First-principles data

Si<sub>3</sub>C (space group P-4m2, tetragonal), neutral Si-site vacancy (next to 2 C), calculated in a cell of 32 atoms
functional: PBE
electronic DOS in a window of about ±0.4 eV centered on the Fermi energy: 0.210 states/eV per atom

CSi<sub>7</sub> (space group Amm2, orthorhombic)
functional: r2SCAN
electronic DOS in a window of about ±0.4 eV centered on the Fermi energy: 0.080 states/eV per atom